Relaxed structures from a DFT study of Si in place of Ga at the 180° domain wall on (11-20) in wurtzite GaN

They can include metastable forms and reference structures, such as a clean host or a free molecule. Learned potentials proposed many of the starting structures, and made any amorphous part.

The defect with the wall at one place (Ga119N120Si, charge +1), relaxed in r2SCAN+rVV10:
240
Lattice="10.3488 0 0 0 11.0052 0 0.0009 2.7505 23.9383" pbc="T T T"
N 2.854 3.033 0.847
N 8.029 3.033 0.847
N 0.267 4.857 0.847
N 5.442 4.856 0.846
N 2.854 8.536 0.847
N 8.029 8.536 0.845
N 5.442 10.359 0.847
Ga 4.831 3.051 0.851
Ga 10.006 3.051 0.852
Ga 2.243 4.839 0.852
Ga 7.419 4.838 0.851
Ga 4.831 8.554 0.85
Ga 10.006 8.554 0.851
Ga 2.244 10.341 0.854
Ga 7.419 10.341 0.852
N 0.267 10.359 0.851
N 2.865 0.281 2.42
Ga 4.808 0.28 2.407
N 8.041 0.28 2.418
Ga 9.983 0.28 2.414
N 0.279 2.106 2.418
Ga 2.221 2.107 2.408
N 5.453 2.106 2.416
Ga 7.396 2.107 2.408
N 2.865 5.784 2.417
Ga 4.808 5.783 2.406
N 8.04 5.783 2.416
Ga 9.983 5.783 2.408
N 0.278 7.61 2.419
Ga 2.221 7.61 2.408
N 5.453 7.609 2.415
Ga 7.396 7.609 2.406
N 2.861 3.027 4.003
Ga 4.81 3.029 4
N 8.035 3.026 4.005
Ga 9.984 3.029 4.002
N 0.274 4.864 4.006
Ga 2.222 4.861 4.001
N 5.448 4.863 4.002
Ga 7.397 4.86 4
N 2.86 8.53 4.004
Ga 4.809 8.532 3.999
N 8.035 8.529 4.003
Ga 9.983 8.533 4.004
N 0.273 10.367 4.017
Ga 2.222 10.363 4.005
N 5.448 10.366 4.003
Ga 7.397 10.363 4.002
N 0.273 2.112 5.599
Ga 2.223 2.114 5.587
N 5.448 2.11 5.592
Ga 7.398 2.111 5.589
N 2.861 5.781 5.593
Ga 4.811 5.779 5.585
N 8.036 5.779 5.593
Ga 9.985 5.781 5.59
N 0.273 7.617 5.601
Ga 2.223 7.615 5.588
N 5.447 7.613 5.592
Ga 7.396 7.612 5.585
N 2.857 11.282 5.602
Ga 4.809 11.281 5.586
N 8.036 11.281 5.597
Ga 9.985 11.282 5.604
N 2.862 3.03 7.183
Ga 4.812 3.031 7.171
N 8.034 3.026 7.188
Ga 9.981 3.038 7.173
N 0.274 4.872 7.192
Ga 2.223 4.865 7.175
N 5.448 4.863 7.181
Ga 7.396 4.862 7.174
N 2.858 8.53 7.187
Ga 4.808 8.529 7.172
N 8.03 8.527 7.184
Ga 9.977 8.53 7.181
N 0.269 10.365 7.222
Ga 2.219 10.361 7.179
N 5.442 10.365 7.183
Ga 7.392 10.36 7.172
N 0.28 2.102 8.763
Ga 2.22 2.114 8.761
N 5.452 2.103 8.769
Ga 7.395 2.107 8.772
N 2.864 5.789 8.772
Ga 4.809 5.778 8.768
N 8.041 5.78 8.772
Ga 9.982 5.786 8.782
N 0.275 7.63 8.793
Ga 2.219 7.614 8.772
N 5.448 7.606 8.768
Ga 7.391 7.605 8.768
N 2.851 11.287 8.784
Ga 4.803 11.285 8.764
N 8.035 11.283 8.771
Ga 9.967 11.3 8.788
N 2.843 3.03 10.334
Ga 4.821 3.046 10.322
N 8.054 3.023 10.349
Ga 10.016 3.029 10.319
N 0.266 4.834 10.344
Ga 2.245 4.841 10.325
N 5.445 4.843 10.331
Ga 7.423 4.831 10.328
Ga 4.823 8.548 10.322
N 8.027 8.54 10.332
N 2.834 8.552 10.347
Ga 9.993 8.567 10.348
Ga 2.24 10.347 10.331
Ga 7.394 10.332 10.312
N 5.421 10.355 10.329
N 0.22 10.435 10.473
N 10.125 1.943 12.009
Ga 2.905 2.107 12.033
N 4.869 2.087 12.021
Ga 8.092 2.058 12.018
Ga 0.336 5.796 12.026
N 2.31 5.786 12.023
Ga 5.507 5.796 12.024
N 7.483 5.782 12.02
Ga 2.925 7.586 12.033
N 4.898 7.603 12.017
Ga 8.087 7.584 12.024
N 10.068 7.602 12.021
Si 0.381 11.303 12.017
Ga 5.502 11.3 12.02
N 7.467 11.28 12.005
N 2.165 11.313 12.06
N 10.118 10.436 13.436
Ga 0.36 3.008 13.584
N 2.293 3.034 13.592
Ga 5.532 3.023 13.577
N 7.485 3.017 13.569
N 4.889 4.848 13.584
N 10.059 4.827 13.569
Ga 2.947 4.861 13.585
Ga 8.115 4.851 13.577
Ga 0.367 8.536 13.559
N 2.299 8.541 13.587
Ga 5.532 8.535 13.577
N 7.484 8.548 13.58
Ga 2.935 10.359 13.604
N 4.866 10.362 13.573
Ga 8.123 10.369 13.551
N 10.068 7.63 15.145
N 7.494 11.271 15.147
Ga 2.952 2.114 15.184
N 4.899 2.107 15.167
Ga 8.113 2.107 15.176
N 10.062 2.109 15.165
Ga 0.355 5.779 15.162
N 2.302 5.781 15.167
Ga 5.532 5.777 15.174
N 7.483 5.776 15.162
Ga 2.947 7.61 15.18
N 4.896 7.614 15.163
Ga 8.116 7.612 15.172
Ga 0.365 11.299 15.162
N 2.304 11.285 15.174
Ga 5.535 11.279 15.169
N 10.066 4.868 16.747
N 10.067 10.363 16.721
Ga 0.356 3.033 16.761
N 2.305 3.029 16.758
Ga 5.53 3.028 16.764
N 7.479 3.026 16.753
Ga 2.942 4.865 16.764
N 4.892 4.862 16.756
Ga 8.116 4.863 16.761
Ga 0.359 8.527 16.755
N 2.307 8.53 16.757
Ga 5.531 8.527 16.762
N 7.48 8.527 16.754
Ga 2.947 10.363 16.768
N 4.897 10.364 16.75
Ga 8.115 10.359 16.754
N 4.892 2.109 18.346
N 10.067 2.11 18.34
Ga 0.355 5.78 18.349
N 2.304 5.779 18.347
N 7.479 5.777 18.345
N 4.892 7.613 18.345
N 10.067 7.615 18.338
Ga 0.355 11.281 18.337
N 2.304 11.281 18.344
Ga 5.531 11.281 18.35
N 7.482 11.279 18.337
Ga 2.942 2.111 18.354
Ga 8.117 2.11 18.35
Ga 5.529 5.778 18.353
Ga 2.943 7.612 18.354
Ga 8.116 7.612 18.351
Ga 0.356 3.028 19.936
N 2.304 3.026 19.937
Ga 5.53 3.028 19.939
N 7.479 3.025 19.934
Ga 2.943 4.86 19.939
N 4.892 4.862 19.936
Ga 8.117 4.859 19.937
N 10.066 4.862 19.932
Ga 0.356 8.531 19.934
N 2.304 8.529 19.936
Ga 5.53 8.531 19.938
N 7.479 8.528 19.934
Ga 2.943 10.362 19.938
N 4.892 10.365 19.933
Ga 8.117 10.362 19.933
N 10.067 10.366 19.923
Ga 0.357 5.782 21.53
N 2.299 5.782 21.523
Ga 5.531 5.782 21.532
N 7.474 5.782 21.522
Ga 2.944 7.609 21.532
N 4.887 7.608 21.522
Ga 8.119 7.609 21.531
N 10.061 7.609 21.519
Ga 0.357 11.284 21.526
N 2.299 11.285 21.521
Ga 5.532 11.284 21.53
N 7.475 11.284 21.518
Ga 2.944 13.111 21.533
N 4.887 13.111 21.523
Ga 8.119 13.111 21.531
N 10.061 13.111 21.521
Ga 0.334 3.05 23.089
N 2.31 3.032 23.094
N 7.486 3.032 23.092
Ga 5.509 3.05 23.087
Ga 2.921 4.837 23.088
Ga 8.096 4.837 23.087
N 4.898 4.855 23.092
N 10.073 4.855 23.092
N 2.31 8.535 23.092
N 7.486 8.535 23.091
Ga 0.334 8.553 23.086
Ga 5.509 8.553 23.087
Ga 2.921 10.34 23.087
Ga 8.096 10.34 23.085
N 4.898 10.358 23.091
N 10.073 10.359 23.088

The defect with the wall at one place (Ga119N120Si, charge +1), relaxed in r2SCAN+rVV10:
240
Lattice="10.3488 0 0 0 11.0052 0 0.0009 2.7505 23.9383" pbc="T T T"
N 8.034 3.033 0.849
N 0.272 4.857 0.849
N 5.447 4.856 0.849
N 2.859 8.536 0.85
N 8.034 8.536 0.848
N 2.859 3.033 0.85
Ga 4.835 3.051 0.854
Ga 10.01 3.051 0.855
Ga 2.248 4.838 0.854
Ga 7.423 4.838 0.853
Ga 4.836 8.554 0.854
Ga 10.011 8.554 0.853
Ga 2.249 10.341 0.856
Ga 7.424 10.341 0.854
N 0.272 10.359 0.853
N 5.447 10.359 0.851
N 2.87 0.28 2.423
Ga 4.813 0.28 2.411
N 8.046 0.28 2.42
Ga 9.988 0.279 2.416
N 0.283 2.106 2.421
Ga 2.226 2.106 2.411
N 5.458 2.106 2.419
Ga 7.4 2.107 2.409
N 2.87 5.783 2.419
Ga 4.813 5.783 2.409
N 8.045 5.783 2.418
Ga 9.988 5.783 2.411
N 0.283 7.61 2.421
Ga 2.226 7.609 2.41
N 5.458 7.609 2.419
Ga 7.4 7.609 2.408
N 2.865 3.025 4.008
Ga 4.814 3.029 4.003
N 8.04 3.026 4.005
Ga 9.989 3.029 4.005
N 0.278 4.863 4.009
Ga 2.227 4.86 4.004
N 5.453 4.862 4.005
Ga 7.401 4.86 4.002
N 2.865 8.529 4.007
Ga 4.814 8.531 4.003
N 8.04 8.529 4.004
Ga 9.988 8.532 4.006
N 0.278 10.366 4.018
Ga 2.227 10.362 4.008
N 5.452 10.366 4.008
Ga 7.402 10.363 4.003
N 0.278 2.111 5.602
Ga 2.228 2.11 5.591
N 5.452 2.11 5.596
Ga 7.402 2.111 5.587
N 2.865 5.778 5.596
Ga 4.815 5.778 5.589
N 8.04 5.779 5.594
Ga 9.989 5.78 5.592
N 0.278 7.616 5.603
Ga 2.228 7.612 5.59
N 5.452 7.613 5.596
Ga 7.401 7.613 5.587
N 2.863 11.28 5.604
Ga 4.814 11.281 5.592
N 8.041 11.281 5.597
Ga 9.99 11.281 5.604
N 2.865 3.027 7.189
Ga 4.815 3.029 7.177
N 8.04 3.029 7.184
Ga 9.989 3.033 7.18
N 0.278 4.868 7.194
Ga 2.228 4.863 7.181
N 5.453 4.862 7.186
Ga 7.402 4.865 7.178
N 2.864 8.527 7.187
Ga 4.814 8.527 7.179
N 8.037 8.531 7.184
Ga 9.985 8.527 7.186
N 0.277 10.363 7.221
Ga 2.229 10.36 7.187
N 5.448 10.364 7.191
Ga 7.397 10.363 7.173
N 0.282 2.109 8.777
Ga 2.231 2.107 8.765
N 5.445 2.108 8.774
Ga 7.392 2.114 8.758
N 2.861 5.776 8.779
Ga 4.812 5.778 8.767
N 8.042 5.781 8.774
Ga 9.99 5.779 8.779
N 0.277 7.631 8.797
Ga 2.229 7.612 8.769
N 5.448 7.614 8.778
Ga 7.397 7.61 8.761
N 2.851 11.271 8.794
Ga 4.81 11.279 8.772
N 8.04 11.286 8.768
Ga 9.978 11.299 8.779
Ga 7.41 10.359 10.337
N 2.859 3.017 10.373
Ga 4.812 3.022 10.365
N 8.051 3.034 10.35
Ga 9.984 3.008 10.357
N 0.285 4.827 10.373
N 5.455 4.848 10.357
Ga 2.229 4.851 10.364
Ga 7.397 4.861 10.356
N 2.86 8.548 10.361
Ga 4.813 8.536 10.364
N 8.045 8.541 10.355
Ga 9.978 8.537 10.382
Ga 2.22 10.369 10.39
N 5.478 10.362 10.368
N 0.226 10.436 10.505
N 0.218 1.943 11.933
Ga 2.252 2.058 11.923
N 5.476 2.087 11.92
Ga 7.439 2.107 11.909
N 2.861 5.782 11.921
Ga 4.837 5.796 11.918
N 8.034 5.786 11.919
Ga 10.009 5.797 11.915
N 0.277 7.602 11.92
Ga 2.257 7.584 11.917
N 5.447 7.603 11.924
Ga 7.42 7.586 11.908
N 2.877 11.28 11.936
Ga 4.842 11.3 11.921
N 8.18 11.313 11.881
Si 9.964 11.303 11.926
N 10.124 10.435 13.469
Ga 0.328 3.029 13.623
N 2.291 3.023 13.593
Ga 5.524 3.046 13.62
N 7.501 3.03 13.607
Ga 2.922 4.831 13.614
N 4.899 4.843 13.61
Ga 8.099 4.841 13.616
N 10.078 4.834 13.598
N 2.318 8.539 13.61
Ga 5.521 8.548 13.62
Ga 0.352 8.567 13.593
N 7.509 8.553 13.595
Ga 2.95 10.332 13.629
Ga 8.104 10.348 13.609
N 4.923 10.355 13.612
N 10.07 7.63 15.149
Ga 2.95 2.106 15.17
N 4.892 2.103 15.173
Ga 8.123 2.114 15.181
N 10.064 2.102 15.179
Ga 0.363 5.786 15.16
N 2.303 5.78 15.17
Ga 5.535 5.778 15.173
N 7.48 5.789 15.17
Ga 2.953 7.604 15.174
N 4.897 7.606 15.173
Ga 8.126 7.614 15.169
Ga 0.377 11.3 15.155
N 2.309 11.282 15.172
Ga 5.542 11.284 15.178
N 7.493 11.287 15.157
N 10.071 4.871 16.75
N 10.075 10.365 16.72
Ga 0.363 3.037 16.769
N 2.311 3.026 16.754
Ga 5.532 3.03 16.77
N 7.482 3.03 16.759
Ga 2.948 4.861 16.767
N 4.896 4.863 16.76
Ga 8.122 4.865 16.767
Ga 0.368 8.53 16.76
N 2.314 8.527 16.757
Ga 5.537 8.529 16.769
N 7.487 8.53 16.755
Ga 2.953 10.36 16.77
N 4.902 10.364 16.759
Ga 8.125 10.36 16.762
N 4.896 2.109 18.349
N 10.071 2.111 18.343
N 2.309 5.778 18.348
N 7.484 5.78 18.348
N 4.897 7.613 18.349
N 10.072 7.617 18.34
Ga 0.36 11.282 18.338
N 2.308 11.28 18.345
N 7.487 11.282 18.34
Ga 2.947 2.11 18.353
Ga 8.121 2.113 18.355
Ga 0.36 5.78 18.352
Ga 5.534 5.778 18.356
Ga 2.948 7.612 18.356
Ga 8.121 7.614 18.353
Ga 5.536 11.281 18.355
Ga 0.361 3.029 19.94
N 2.309 3.025 19.938
Ga 5.535 3.029 19.942
N 7.484 3.026 19.939
Ga 2.948 4.859 19.941
N 4.896 4.862 19.94
Ga 8.122 4.861 19.941
N 10.071 4.863 19.935
Ga 0.362 8.532 19.937
N 2.31 8.529 19.938
Ga 5.535 8.531 19.942
N 7.484 8.53 19.937
Ga 2.948 10.363 19.94
N 4.897 10.366 19.938
Ga 8.123 10.363 19.937
N 10.072 10.367 19.925
Ga 0.362 5.782 21.533
N 2.304 5.782 21.525
Ga 5.536 5.782 21.535
N 7.479 5.783 21.525
Ga 2.949 7.609 21.535
N 4.892 7.609 21.525
Ga 8.124 7.609 21.533
N 10.067 7.61 21.521
Ga 0.362 11.285 21.528
N 2.304 11.285 21.524
Ga 5.536 11.285 21.535
N 7.48 11.285 21.522
Ga 2.949 13.111 21.535
N 4.891 13.111 21.526
Ga 8.124 13.112 21.535
N 10.066 13.111 21.524
N 2.315 3.032 23.096
N 7.49 3.033 23.095
Ga 0.339 3.05 23.092
Ga 5.514 3.051 23.091
Ga 2.926 4.837 23.091
Ga 8.101 4.838 23.09
N 4.903 4.855 23.095
N 10.078 4.856 23.094
N 2.316 8.535 23.095
N 7.49 8.535 23.094
Ga 0.339 8.553 23.089
Ga 5.514 8.553 23.09
Ga 2.926 10.34 23.09
Ga 8.101 10.34 23.088
N 4.903 10.358 23.094
N 10.078 10.359 23.091

The defect with the wall at one place (Ga119N120Si, charge +1), relaxed in r2SCAN+rVV10:
240
Lattice="10.3488 0 0 0 11.0052 0 0.0009 2.7505 23.9383" pbc="T T T"
N 2.858 3.033 0.85
N 5.446 4.856 0.849
N 2.858 8.536 0.849
N 8.034 8.536 0.849
N 8.034 3.034 0.85
Ga 4.835 3.051 0.854
Ga 10.01 3.051 0.855
Ga 2.248 4.838 0.854
Ga 7.422 4.838 0.854
N 0.271 4.857 0.85
Ga 4.835 8.554 0.853
Ga 10.01 8.554 0.854
Ga 2.248 10.341 0.856
Ga 7.423 10.341 0.856
N 0.272 10.359 0.854
N 5.446 10.358 0.851
N 2.87 0.28 2.422
Ga 4.813 0.28 2.411
N 8.045 0.281 2.421
Ga 9.988 0.28 2.416
N 0.283 2.106 2.421
Ga 2.226 2.107 2.41
N 5.458 2.106 2.419
Ga 7.4 2.107 2.41
N 2.87 5.783 2.419
Ga 4.813 5.783 2.409
N 8.045 5.784 2.419
Ga 9.987 5.783 2.411
N 0.283 7.61 2.421
Ga 2.226 7.609 2.41
N 5.457 7.609 2.418
Ga 7.4 7.61 2.409
N 2.866 3.026 4.006
Ga 4.815 3.029 4.002
N 8.041 3.027 4.006
Ga 9.989 3.029 4.005
N 0.278 4.864 4.008
Ga 2.227 4.86 4.003
N 5.453 4.863 4.005
Ga 7.402 4.861 4.003
N 2.866 8.529 4.006
Ga 4.815 8.532 4.003
N 8.04 8.53 4.006
Ga 9.988 8.532 4.006
N 0.278 10.367 4.018
Ga 2.228 10.363 4.006
N 5.453 10.366 4.008
Ga 7.402 10.363 4.005
N 0.279 2.111 5.601
Ga 2.229 2.111 5.589
N 5.453 2.111 5.595
Ga 7.403 2.112 5.588
N 2.866 5.779 5.596
Ga 4.816 5.779 5.588
N 8.041 5.78 5.595
Ga 9.99 5.781 5.591
N 0.279 7.617 5.602
Ga 2.229 7.613 5.589
N 5.453 7.614 5.595
Ga 7.402 7.613 5.588
N 2.864 11.281 5.602
Ga 4.815 11.282 5.59
N 8.042 11.281 5.6
Ga 9.991 11.282 5.603
N 2.866 3.029 7.186
Ga 4.815 3.03 7.176
N 8.04 3.029 7.185
Ga 9.989 3.035 7.177
N 0.279 4.869 7.192
Ga 2.228 4.865 7.179
N 5.453 4.864 7.185
Ga 7.402 4.865 7.178
N 2.865 8.529 7.186
Ga 4.815 8.528 7.177
N 8.039 8.53 7.186
Ga 9.986 8.528 7.185
N 0.279 10.364 7.218
Ga 2.231 10.361 7.183
N 5.45 10.365 7.189
Ga 7.399 10.363 7.177
N 0.284 2.11 8.773
Ga 2.234 2.112 8.764
N 5.447 2.109 8.773
Ga 7.394 2.114 8.761
N 2.863 5.779 8.777
Ga 4.814 5.777 8.769
N 8.043 5.78 8.776
Ga 9.991 5.779 8.779
N 0.279 7.63 8.795
Ga 2.232 7.615 8.769
N 5.451 7.614 8.776
Ga 7.4 7.612 8.766
N 2.857 11.276 8.786
Ga 4.817 11.279 8.772
N 8.042 11.285 8.775
Ga 9.981 11.299 8.779
Ga 9.98 3.012 10.343
Ga 7.423 10.359 10.347
N 2.857 3.017 10.371
Ga 4.816 3.023 10.359
N 8.042 3.023 10.358
N 0.279 4.836 10.373
Ga 2.231 4.857 10.357
N 5.451 4.856 10.36
Ga 7.399 4.862 10.354
N 2.858 8.543 10.363
Ga 4.818 8.535 10.356
N 8.043 8.531 10.363
Ga 9.981 8.531 10.376
Ga 2.232 10.372 10.372
N 5.48 10.369 10.367
N 0.229 10.441 10.493
N 0.236 1.951 11.944
Ga 2.228 2.086 11.948
N 5.487 2.093 11.943
Ga 7.423 2.114 11.948
N 2.874 5.783 11.942
Ga 4.816 5.778 11.95
N 8.045 5.784 11.943
N 0.291 7.603 11.942
Ga 2.235 7.606 11.95
N 5.454 7.608 11.944
Ga 7.394 7.606 11.95
N 2.893 11.285 11.944
Ga 4.83 11.283 11.948
N 8.209 11.288 11.944
Si 9.992 11.281 11.95
Ga 9.986 5.774 11.95
N 0.228 10.436 13.38
N 2.85 3.018 13.498
Ga 4.839 3.041 13.504
N 8.04 3.032 13.507
Ga 10.006 3.032 13.509
N 0.281 4.827 13.492
Ga 2.259 4.832 13.502
N 5.446 4.846 13.509
Ga 7.422 4.839 13.505
N 2.849 8.548 13.511
N 8.046 8.541 13.501
Ga 4.841 8.557 13.506
Ga 10.01 8.56 13.483
Ga 2.261 10.35 13.492
Ga 7.454 10.343 13.513
N 5.483 10.359 13.495
Ga 2.921 2.08 15.206
N 4.895 2.096 15.196
Ga 8.098 2.095 15.217
N 10.076 2.107 15.199
Ga 0.343 5.8 15.195
N 2.316 5.782 15.19
Ga 5.515 5.802 15.207
N 7.494 5.789 15.194
Ga 2.928 7.587 15.209
N 4.902 7.607 15.192
Ga 8.109 7.592 15.205
N 10.093 7.621 15.174
Ga 0.33 11.319 15.192
N 2.291 11.275 15.18
Ga 5.525 11.304 15.205
N 7.501 11.293 15.194
N 10.067 10.357 16.737
Ga 0.363 3.038 16.767
N 2.304 3.028 16.76
Ga 5.53 3.031 16.764
N 7.474 3.036 16.766
Ga 2.949 4.857 16.761
N 4.89 4.857 16.763
Ga 8.122 4.863 16.764
N 10.065 4.864 16.756
Ga 0.367 8.531 16.761
N 2.306 8.531 16.764
Ga 5.536 8.532 16.762
N 7.48 8.535 16.759
Ga 2.946 10.355 16.758
N 4.889 10.36 16.755
Ga 8.123 10.359 16.765
N 4.894 2.11 18.349
N 10.068 2.111 18.346
N 2.308 5.776 18.347
N 4.897 7.614 18.348
N 10.069 7.616 18.343
Ga 0.359 11.283 18.347
N 2.307 11.278 18.34
N 7.482 11.28 18.346
Ga 8.119 2.11 18.36
Ga 0.36 5.781 18.356
Ga 5.533 5.779 18.359
N 7.482 5.779 18.35
Ga 2.949 7.609 18.359
Ga 8.12 7.612 18.358
Ga 5.532 11.282 18.355
Ga 2.946 13.113 18.358
Ga 0.358 3.028 19.941
N 2.307 3.025 19.939
Ga 5.533 3.028 19.942
N 7.482 3.026 19.941
Ga 2.946 4.859 19.941
N 4.895 4.862 19.94
Ga 8.12 4.86 19.942
N 10.07 4.862 19.937
Ga 0.359 8.531 19.939
N 2.308 8.528 19.939
Ga 5.534 8.531 19.941
N 7.482 8.53 19.939
Ga 2.946 10.362 19.937
N 4.894 10.365 19.936
Ga 8.12 10.363 19.94
N 10.07 10.366 19.93
Ga 0.361 5.782 21.535
N 2.303 5.782 21.526
Ga 5.535 5.782 21.535
N 7.478 5.783 21.527
Ga 2.948 7.608 21.535
N 4.891 7.608 21.526
Ga 8.122 7.609 21.535
N 10.065 7.609 21.524
Ga 0.361 11.284 21.531
N 2.303 11.284 21.523
Ga 5.535 11.284 21.534
N 7.478 11.285 21.525
Ga 2.948 13.111 21.536
N 4.89 13.111 21.527
Ga 8.122 13.111 21.537
N 10.065 13.111 21.526
Ga 0.338 3.05 23.092
N 2.314 3.032 23.096
N 7.489 3.033 23.096
Ga 5.513 3.05 23.091
Ga 2.925 4.837 23.09
Ga 8.1 4.838 23.091
N 4.902 4.855 23.095
N 10.077 4.855 23.095
N 2.314 8.535 23.095
N 7.489 8.536 23.095
Ga 0.338 8.553 23.09
Ga 5.513 8.553 23.09
Ga 2.925 10.34 23.089
Ga 8.1 10.341 23.09
N 4.902 10.358 23.094
N 10.077 10.359 23.093

The defect with the wall at one place (Ga119N120Si, charge +1), relaxed in r2SCAN+rVV10:
240
Lattice="10.3488 0 0 0 11.0052 0 0.0009 2.7505 23.9383" pbc="T T T"
N 8.034 3.033 0.85
N 5.447 4.856 0.849
N 2.859 8.536 0.85
N 8.035 8.536 0.849
N 2.859 3.033 0.85
Ga 4.836 3.051 0.855
Ga 10.011 3.051 0.855
Ga 2.249 4.838 0.855
Ga 7.423 4.838 0.854
N 0.272 4.856 0.85
Ga 4.836 8.554 0.854
Ga 10.011 8.554 0.854
Ga 2.249 10.341 0.856
Ga 7.424 10.341 0.855
N 0.272 10.359 0.854
N 5.447 10.359 0.851
N 2.87 0.28 2.422
Ga 4.813 0.28 2.411
N 8.046 0.28 2.421
Ga 9.988 0.28 2.416
N 0.283 2.106 2.421
Ga 2.226 2.107 2.41
N 5.458 2.106 2.419
Ga 7.4 2.107 2.41
N 2.87 5.783 2.419
Ga 4.813 5.783 2.409
N 8.045 5.783 2.419
Ga 9.987 5.783 2.411
N 0.283 7.61 2.421
Ga 2.226 7.609 2.41
N 5.458 7.609 2.419
Ga 7.4 7.609 2.409
N 2.865 3.026 4.006
Ga 4.814 3.029 4.002
N 8.04 3.026 4.005
Ga 9.988 3.029 4.004
N 0.278 4.863 4.008
Ga 2.227 4.86 4.003
N 5.453 4.863 4.005
Ga 7.401 4.86 4.002
N 2.865 8.529 4.006
Ga 4.814 8.532 4.002
N 8.04 8.53 4.005
Ga 9.988 8.532 4.006
N 0.278 10.367 4.017
Ga 2.227 10.363 4.006
N 5.453 10.366 4.008
Ga 7.402 10.363 4.005
N 0.278 2.111 5.6
Ga 2.227 2.111 5.589
N 5.452 2.11 5.595
Ga 7.401 2.111 5.588
N 2.865 5.779 5.595
Ga 4.815 5.779 5.588
N 8.04 5.779 5.595
Ga 9.989 5.781 5.591
N 0.278 7.616 5.602
Ga 2.228 7.613 5.588
N 5.452 7.613 5.595
Ga 7.401 7.613 5.587
N 2.863 11.281 5.601
Ga 4.814 11.282 5.59
N 8.041 11.281 5.6
Ga 9.99 11.281 5.602
N 2.864 3.029 7.186
Ga 4.814 3.03 7.175
N 8.038 3.029 7.185
Ga 9.987 3.034 7.176
N 0.277 4.869 7.192
Ga 2.227 4.864 7.178
N 5.451 4.863 7.185
Ga 7.401 4.864 7.177
N 2.864 8.528 7.185
Ga 4.813 8.528 7.177
N 8.037 8.53 7.186
Ga 9.984 8.528 7.184
N 0.277 10.364 7.218
Ga 2.229 10.361 7.182
N 5.449 10.364 7.189
Ga 7.397 10.362 7.176
N 0.281 2.11 8.772
Ga 2.232 2.112 8.764
N 5.445 2.109 8.772
Ga 7.392 2.114 8.76
N 2.86 5.779 8.776
Ga 4.811 5.778 8.768
N 8.04 5.779 8.775
Ga 9.989 5.778 8.778
N 0.276 7.629 8.794
Ga 2.229 7.615 8.768
N 5.448 7.614 8.775
Ga 7.397 7.611 8.765
N 2.855 11.276 8.785
Ga 4.815 11.279 8.771
N 8.039 11.284 8.774
Ga 9.978 11.299 8.777
Ga 9.978 3.009 10.346
Ga 7.422 10.36 10.349
N 2.854 3.018 10.371
Ga 4.815 3.022 10.361
N 8.04 3.023 10.357
N 0.276 4.834 10.372
Ga 2.229 4.859 10.359
N 5.447 4.855 10.36
Ga 7.396 4.862 10.355
N 2.854 8.544 10.361
Ga 4.815 8.534 10.357
N 8.04 8.531 10.362
Ga 9.979 8.529 10.377
Ga 2.23 10.374 10.373
N 5.478 10.369 10.368
N 0.226 10.439 10.491
N 0.226 1.954 11.944
Ga 2.228 2.088 11.944
N 5.479 2.099 11.946
Ga 7.422 2.116 11.943
N 2.864 5.778 11.946
Ga 4.812 5.777 11.943
N 8.035 5.777 11.945
Ga 9.982 5.772 11.942
N 0.281 7.608 11.944
Ga 2.231 7.608 11.943
N 5.445 7.614 11.945
Ga 7.391 7.606 11.942
N 2.883 11.279 11.946
Ga 4.826 11.282 11.944
N 8.202 11.281 11.944
Si 9.987 11.281 11.941
N 0.231 10.435 13.39
N 2.862 3.021 13.517
Ga 4.814 3.026 13.534
N 8.045 3.028 13.529
Ga 9.978 3.014 13.549
N 0.283 4.831 13.514
Ga 2.228 4.854 13.535
N 5.454 4.851 13.528
Ga 7.396 4.859 13.538
N 2.861 8.548 13.525
Ga 4.814 8.538 13.536
N 8.046 8.536 13.524
Ga 9.978 8.534 13.514
Ga 2.227 10.369 13.521
N 5.484 10.365 13.52
Ga 7.421 10.356 13.544
N 0.282 2.103 15.092
Ga 2.259 2.086 15.098
N 5.438 2.102 15.097
Ga 7.413 2.09 15.099
N 2.856 5.783 15.091
Ga 4.835 5.801 15.093
N 8.04 5.787 15.089
Ga 10.015 5.805 15.081
N 0.276 7.625 15.071
Ga 2.256 7.59 15.092
N 5.445 7.609 15.092
Ga 7.422 7.588 15.095
N 2.845 11.276 15.086
Ga 4.836 11.301 15.091
N 8.038 11.293 15.09
Ga 10.002 11.322 15.08
N 2.321 3.032 16.784
N 7.49 3.037 16.784
Ga 0.346 3.057 16.798
Ga 5.512 3.054 16.801
Ga 2.929 4.84 16.798
Ga 8.106 4.841 16.794
N 4.904 4.859 16.785
N 10.085 4.862 16.776
Ga 0.344 8.549 16.792
N 2.318 8.53 16.784
N 7.492 8.537 16.782
Ga 5.515 8.553 16.797
Ga 2.928 10.335 16.797
Ga 8.107 10.339 16.794
N 4.902 10.359 16.78
N 10.089 10.359 16.754
N 10.067 7.611 18.348
Ga 0.365 11.285 18.341
N 2.306 11.284 18.349
N 7.483 11.285 18.347
N 10.068 13.112 18.348
Ga 8.125 2.108 18.352
Ga 0.364 5.784 18.352
N 2.306 5.782 18.355
Ga 5.539 5.783 18.354
N 7.482 5.783 18.352
Ga 2.952 7.607 18.355
N 4.894 7.609 18.354
Ga 8.124 7.61 18.353
Ga 5.539 11.284 18.351
Ga 2.952 13.111 18.355
N 4.894 13.11 18.355
Ga 0.363 3.03 19.944
N 2.311 3.024 19.94
Ga 5.538 3.03 19.946
N 7.486 3.025 19.939
Ga 2.951 4.857 19.945
N 4.899 4.863 19.94
Ga 8.125 4.858 19.944
N 10.073 4.863 19.937
Ga 0.364 8.533 19.942
N 2.311 8.528 19.939
Ga 5.538 8.533 19.945
N 7.486 8.528 19.939
Ga 2.951 10.36 19.943
N 4.899 10.367 19.937
Ga 8.125 10.361 19.942
N 10.073 10.367 19.928
Ga 0.363 5.782 21.534
N 2.306 5.782 21.527
Ga 5.538 5.782 21.535
N 7.48 5.783 21.526
Ga 2.95 7.609 21.535
N 4.893 7.608 21.526
Ga 8.125 7.609 21.534
N 10.068 7.609 21.524
Ga 0.363 11.284 21.53
N 2.306 11.285 21.524
Ga 5.538 11.284 21.534
N 7.481 11.285 21.524
Ga 2.95 13.111 21.536
N 4.893 13.111 21.527
Ga 8.125 13.111 21.535
N 10.068 13.111 21.526
Ga 0.34 3.05 23.092
N 2.316 3.032 23.097
N 7.492 3.032 23.096
Ga 5.515 3.051 23.092
Ga 2.927 4.837 23.091
Ga 8.102 4.838 23.091
N 4.904 4.855 23.096
N 10.079 4.855 23.095
N 2.316 8.535 23.096
N 7.492 8.535 23.095
Ga 0.34 8.553 23.09
Ga 5.515 8.553 23.091
Ga 2.927 10.34 23.09
Ga 8.102 10.34 23.09
N 4.904 10.358 23.095
N 10.079 10.359 23.093
